Co3Mn2Si in P6_3/mmc, hexagonal was studied in r²SCAN, where its epitaxial strain on Ni(111) (best simple symmetry-preserving lattice match) equals 4.5 %.